Simulation summary

We ran rev-vdW-DF2//r2SCAN+rVV10 on the reaction Zr(tfac)4* → Zr vacancy + Zr(tfac)4(g) (tfac = trifluoroacetylacetonate) at a top Zr atom (originally bonded to 6 F; already out on the surface, 6.4 Å from its lattice site) on surface-fluorinated monoclinic ZrO2(-111) (F coverage: 18.0 atoms/nm²) (rebuilt surface, 1.33 nm² simulation cell) (remark: not checked against measurements; a state may be metastable; crowded by its periodic images; includes a rearrangement of the surface; the surface has many rebuilt forms, and lower ones may exist; the surface is metastable, as it has a lower form) and found that its E_des of the etch product is 2.52 eV.